DFT results

- SiH(OSiH$_3$)(SiH$_3$)-SiH$_3$ (solvent: water), prior to attack on the bond marked by the dash: B3LYP-D4/C-PCM d(Si–Si) for the bond to the leaving group 2.353 angstrom